Computed values

* Pd3S8 [R-3], neutral H interstitial, 33-atom cell, S-rich: DFT-PBEsol E_f 0.33 eV
* Y3PtPd2In3 [P-62m], (10-10) surface, 13.1 Å film: DFT-PBEsol E_surf 1.43 J/m^2
* CaCu₂Si(10-10) surface [#166], 4.7 Å thick film: DFT (r2SCAN) average nearest-neighbour interatomic distance 2.482 Å, film thickness measured between the outermost atomic centers 3.536 Å, minimum atomic pair distance r_min 2.270 Å
* FeCo₂ [#164]: hybrid DFT (HSE06) (remark: doubtful: the run may have ended in a false, metastable or unconverged electronic or spin state) average DOS within approximately ±0.4 eV of the Fermi level 0.356 states/eV per atom, spin polarization near the Fermi level -38.89 %